SrLa2InN (P4/mmm, #123)
functional: PBEsol
remark: doubtful
basal-plane Drude plasma energy ħω_p: 2.486 eV

HfRhPtAl (I-4m2, #119)
functional: PBEsol
remark: doubtful
basal-plane Drude plasma energy ħω_p: 1.840 eV
ħω_p,c: 3.540 eV
ρλ figure of merit for basal-plane transport: 70.01 10⁻¹⁶ Ω m²

Sc2ZnAl3 (R-3m)
functional: r²SCAN
remark: doubtful
basal-plane Drude plasma energy ħω_p: 4.365 eV

YIr2Al3 (P6/mmm)
functional: PBEsol
remark: doubtful
basal-plane Drude plasma energy ħω_p: 3.764 eV

Hf2N (R-3m, #166)
functional: PBEsol
remark: doubtful
basal-plane Drude plasma energy ħω_p: 4.624 eV

Ba2AuAl2 (R-3m, #166)
functional: PBEsol
basal-plane Drude plasma energy ħω_p: 3.547 eV
ħω_p,c: 2.076 eV
ρ × λ (directional average): 20.32 10⁻¹⁶ Ω m²
ρλ figure of merit for basal-plane transport: 16.11 10⁻¹⁶ Ω m²
(ρλ)_c: 42.58 10⁻¹⁶ Ω m²

hcp Pd
functional: LDA
remark: doubtful
basal-plane Drude plasma energy ħω_p: 6.714 eV
measured: Pd (Fm-3m): plasma energy = 6.5 eV (crystalline, Drude fit)